DFT results

ωB97M-V//ωB97X-D3(BJ) run on gas-phase reaction Te(SiH3)Cl⁻ → Te(SiH3)⁻ + Cl (remark: not checked against measurements) finished: ΔE_diss(0 K) = 2.06 eV
ωB97M-V//ωB97X-D3(BJ) run on gas-phase dissociation SbH2(NMe2)⁻ → SbH2 + NMe2⁻ (remark: not checked against measurements; the ion is at best metastable) finished: ΔE_diss(0 K) = 1.32 eV
ωB97M-V//ωB97X-D3(BJ) run on gas-phase dissociation IrCp(CO)(NMe3)⁻ (in loosely held pieces) → Ir(CO)(NMe3) + Cp⁻ (remark: not checked against measurements) finished: ΔE_diss(0 K) = 1.34 eV
ωB97M-V//ωB97X-D3(BJ) run on gas-phase reaction SiF3(OSiH3)⁻ → SiF2(OSiH3)⁻ + F (remark: not checked against measurements; the ion is at best metastable) finished: ΔE_diss(0 K) = 4.13 eV
ωB97M-V//ωB97X-D3(BJ) run on gas-phase dissociation TaF4(OiPr)⁻ → TaF4 + OiPr⁻ (remark: not checked against measurements) finished: ΔE_diss(0 K) = 3.79 eV
ωB97M-V//ωB97X-D3(BJ) run on gas-phase reaction TaOBr2⁻ → TaBr2⁻ + O (remark: not checked against measurements; a ground state's spin is unsure) finished: ΔE_diss(0 K) = 8.17 eV
ωB97M-V//ωB97X-D3(BJ) run on the gas-phase dissociation NFBr2⁻ (much stretched) → NFBr⁻ (as loosely held pieces) + Br (remark: not checked against measurements) finished: ΔE_diss(0 K) = 1.54 eV
ωB97M-V//ωB97X-D3(BJ) run on gas-phase elimination of atomic bromine from HfClBr3⁺ yielding HfClBr2⁺ (remark: not checked against measurements) finished: ΔE_diss(0 K) = 1.60 eV
ωB97M-V//ωB97X-D3(BJ) run on gas-phase dissociation SnF4(NHMe2)⁺ (in loosely held pieces) → SnF3(NHMe2) + F⁺ (remark: not checked against measurements) finished: ΔE_diss(0 K) = 12.93 eV
ωB97M-V//ωB97X-D3(BJ) run on bond cleavage in isolated AlH2(NH2)⁻ giving AlH2 + NH2⁻ (remark: not checked against measurements; the ion is at best metastable) finished: ΔE_diss(0 K) = 3.78 eV
ωB97M-V//ωB97X-D3(BJ) run on reaction Rh(PF3)3⁺(g) → Rh(PF3)2(g) + PF3⁺(g) (remark: not checked against measurements) finished: ΔE_diss(0 K) = 5.36 eV
ωB97M-V//ωB97X-D3(BJ) run on bond cleavage in isolated GeCl2(NH2)⁻ giving GeCl2 + NH2⁻ (remark: not checked against measurements) finished: ΔE_diss(0 K) = 4.04 eV
ωB97M-V//ωB97X-D3(BJ) run on the gas-phase dissociation SiH2(iPr)⁺ → SiH2 + iPr⁺ (remark: not checked against measurements) finished: ΔE_diss(0 K) = 2.74 eV
ωB97M-V//ωB97X-D3(BJ) run on the gas-phase dissociation WH2Cl4⁻ → WHCl4 + H⁻ (remark: not checked against measurements) finished: ΔE_diss(0 K) = 4.66 eV
ωB97M-V//ωB97X-D3(BJ) run on gas-phase reaction InF2I⁻ → InF2⁻ + I (remark: not checked against measurements) finished: ΔE_diss(0 K) = 1.78 eV
ωB97M-V//ωB97X-D3(BJ) run on the gas-phase dissociation HfCpCl2⁺ → HfCl2⁺ + Cp (remark: not checked against measurements) finished: ΔE_diss(0 K) = 5.48 eV
ωB97M-V//ωB97X-D3(BJ) run on the gas-phase dissociation HfF(NH3)⁻ → HfF⁻ + NH3 (remark: not checked against measurements; a ground state's spin is unsure; more diffuse functions might bind the anion more) finished: ΔE_diss(0 K) = 0.88 eV
ωB97M-V//ωB97X-D3(BJ) run on gas-phase dissociation AlH3(NHMe2)⁺ → AlH3⁺ + HNMe2 (remark: not checked against measurements) finished: ΔE_diss(0 K) = 3.02 eV
ωB97M-V//ωB97X-D3(BJ) run on gas-phase dissociation HfCl3(NMe2)⁺ → HfCl3⁺ + NMe2 (remark: not checked against measurements) finished: ΔE_diss(0 K) = 3.44 eV
ωB97M-V//ωB97X-D3(BJ) run on gas-phase bond cleavage in GeHFCl⁻ yielding GeFCl + H⁻ (remark: not checked against measurements) finished: ΔE_diss(0 K) = 3.20 eV
ωB97M-V//ωB97X-D3(BJ) run on the gas-phase dissociation NbO2Br⁻ → NbO2⁻ + Br (remark: not checked against measurements; spin-contaminated) finished: ΔE_diss(0 K) = 4.79 eV
ωB97M-V//ωB97X-D3(BJ) run on the gas-phase dissociation MoCpCl⁺ → MoCp + Cl⁺ (remark: not checked against measurements) finished: ΔE_diss(0 K) = 11.66 eV
ωB97M-V//ωB97X-D3(BJ) run on gas-phase dissociation MoH2Cl3⁺ (rearranged) → MoH2Cl2⁺ (rearranged) + Cl (remark: not checked against measurements; a ground state's spin is unsure) finished: ΔE_diss(0 K) = 3.50 eV
ωB97M-V//ωB97X-D3(BJ) run on gas-phase dissociation i-C3F7CN⁺ (much stretched) → i-C3F7 + CN⁺, parent molecule: heptafluoroisobutyronitrile (remark: not checked against measurements; DFT may falsely share the charge between the ion's pieces) finished: ΔE_diss(0 K) = 6.41 eV